Calculated properties

Within PBEsol ΔSCF on r²SCAN+rVV10 geometries, a Cl atom (bonded to 3 Hf of the surface) of the adsorbed product of the step HfCl3* → HfCl2* + Cl* (earlier: HfCl4 dissociates at its bond to Cl) on HfO$_{2}$($\bar{1}$11) (monoclinic, clean surface) (coverage = 0.76/nm2) (remark: not checked against measurements; the product may have lower forms) is found to have a core-level Cl 2p3/2 binding-energy shift (relative to Cl bonded to Hf in gaseous HfCl4) of -2.29 eV.

Within scalar-relativistic MP2, an isolated neutral Se–Ir atom pair (lowest state found, E(AB) − E(A) − E(B)) (remark: not checked against measurements; lacks spin-orbit coupling, which matters here) is found to have an interaction energy (1.1 Å apart) of 127.8 eV, an interaction energy (1.2 Å apart) of 78.02 eV, an interaction energy (1.3 Å apart) of 46.68 eV, an interaction energy (1.4 Å apart) of 26.90 eV, an interaction energy (1.5 Å apart) of 14.36 eV and an interaction energy (1.6 Å apart) of 6.466 eV.